Calculated properties

r²SCAN run on SrPdTeO6 (0001) [P312, trigonal] (remark: may be polar) finished: specific surface energy = 1.9 J/m²
r2SCAN+rVV10 run on Ge5Te7 (001) [C2/m, monoclinic] finished: specific surface energy = 0.2 J/m²
r²SCAN run on Hf2TaC2 (010) [C2/c, monoclinic] finished: specific surface energy = 2.8 J/m²
r²SCAN run on Sr3Mg16 (21-30) [P6_3/mmc, hexagonal] finished: specific surface energy = 0.7 J/m²
r²SCAN run on ThNb2N4 (110) [Cmcm, orthorhombic] finished: specific surface energy = 1.5 J/m²
LDA run on CaGa5 (21-31) [P6/mmm, hexagonal] finished: specific surface energy = 0.6 J/m²
r2SCAN+rVV10 run on Tl2Cu2SnTe4 (100) [Fmm2, orthorhombic] (remark: perhaps lowered by a distortion) finished: specific surface energy = 0.3 J/m²
r²SCAN run on PbY4N3 (10-13) [P6_3/mmc, hexagonal] (remark: perhaps lowered by a distortion) finished: specific surface energy = 1.5 J/m²
r²SCAN run on Cs10SbAsS8Cl4 (010) [Imm2, orthorhombic] finished: specific surface energy = 0.2 J/m²
r2SCAN+U+rVV10 run on In2V2O7 (211) [Fd-3m, cubic] finished: specific surface energy = 1.4 J/m²
r2SCAN+rVV10 run on CsCl-type LaTl (211) finished: specific surface energy = 1.0 J/m²
r²SCAN run on AgReO4 [I41/a], (101) surface finished: specific surface energy = 0.3 J/m²
r2SCAN+rVV10 run on Nb5Si2As (001) [I4/mcm, tetragonal] finished: specific surface energy = 2.4 J/m²
r2SCAN+rVV10 run on Mg3SeS2 (13-3) [Cc, monoclinic] finished: specific surface energy = 0.7 J/m²
r²SCAN run on Fe5Co6Ge (001) [Immm, orthorhombic] finished: specific surface energy = 2.2 J/m²
r²SCAN run on Sc4Ni3Ir (111) [Im-3m, cubic], treated as non-magnetic finished: specific surface energy = 1.8 J/m²